Si0.5Ge0.5(100)-2×1 with 1 ML of H (one on every dimer atom), surface Si atom (bonded to H, Si and Ge, and to N of the adsorbate; level with the adsorbate-free surface's top heavy atom) beside reacted Al(NMe2)3 (inserted into a surface Ge-Si bond), 0.82 nm⁻² coverage; HSE06 ΔSCF on r2SCAN+rVV10 geometries (remark: its lab check passed, but had no case like this; one random arrangement of the alloy; other products may be lower); Si 2p3/2 binding energy (referenced to the vacuum level of the adsorbate-free surface, calibrated to one measured line) 105.10 eV; Si 2p3/2 binding energy shift relative to the substrate peak 1.10 eV
beta-Si3N4 (10-10) (clean surface), surface Si atom (bonded to 4 N; 0.6 Å below the adsorbate-free surface's top heavy atom) beside intact adsorbed aniline, 0.76 nm⁻² coverage; PBEsol ΔSCF on r2SCAN+rVV10 geometries (remark: its lab check passed, but had no case like this; at best metastable, as a reacted form is lower; a bond of the surface opens); Si 2p3/2 binding energy (referenced to the vacuum level of the adsorbate-free surface, calibrated to one measured line) 108.24 eV; Si 2p3/2 binding energy shift relative to the substrate peak 0.97 eV
Si(100)-(2×1), with one H on each dimer atom, surface Si atom (bonded to 3 Si, and to Mn of the adsorbate; 0.1 Å above the adsorbate-free surface's top heavy atom) beside the adsorbed product of the step Si-H* + MnCp2 → Si-Mn(C5H5)* + CpH, coverage 0.85 per nm²; PBEsol ΔSCF on r2SCAN+rVV10 geometries (remark: its lab check passed, but had no case like this; the product may have lower forms); Si 2p3/2 binding energy (referenced to the vacuum level of the adsorbate-free surface, calibrated to one measured line) 103.73 eV; Si 2p3/2 binding energy shift relative to the substrate peak -0.26 eV
α-cristobalite SiO2(101) with 4.9 single silanols per nm², Si atom (in C3H9O2Si; bonded to 2 O and C, and to O of the surface) of the adsorbed product of the step O-H* + SiMe(OMe)3 → O-SiMe(OMe)2* + MeOH, coverage 0.61 per nm²; r2SCAN ΔSCF on r2SCAN+rVV10 geometries (remark: its lab check passed, but had no case like this; the product may have lower forms); Si 2p3/2 binding energy (referenced to the vacuum level of the adsorbate-free surface, calibrated to one measured line) 108.15 eV; Si 2p3/2 binding energy shift relative to the substrate peak -0.49 eV; Si 2p3/2 initial-state shift vs. the substrate line -0.47 eV; ΔBE_final(Si 2p3/2) vs. substrate peak -0.02 eV